Simulation summary

r2SCAN+rVV10 gives pyrrole adsorbed on Ir(111), with a quarter layer of O in fcc hollows (2×2) (coverage 0.98 per nm², intact) (remark: a bond of the surface opens) a shortest bond from adsorbate C to surface Ir of 2.10 Å, a shortest bond from adsorbate N to surface Ir of 2.10 Å, a shortest bond from adsorbate C to surface O of 1.34 Å, a largest-magnitude change in C-N bond length on adsorption (signed) of 0.192 Å, a maximum change in C–C bond length upon adsorption of 0.163 Å and a largest-magnitude change in C-H bond length on adsorption (signed) of 0.028 Å.